Calculated properties

formula, space group, theory, result
GeLi2MgO4, "Pmn2_1, #31", Boltzmann equation in r2SCAN, "fraction of the phonon thermal conductivity carried by interband tunneling at 300 K (r2SCAN BTE) 1.74 %; κph anisotropy ratio (max/min, 300 K, r2SCAN-BTE) 2.12; κ_lat along the lowest-conductivity axis (T = 300 K, BTE, r²SCAN) 11.63 W m-1 K-1; r2SCAN BTE mode-averaged phonon linewidth normalized by frequency at 300 K 0.84 %; direction-averaged lattice contribution to the thermal conductivity at 300 K from Boltzmann transport theory at the r2SCAN level 18.73 W m-1 K-1"
In2MnNiO6, "P2_1/c, #14", HSE06, computed smallest direct gap 3.10 eV; mass density 7.06 g cm⁻³; energy above the convex hull of competing phases 59 meV atom⁻¹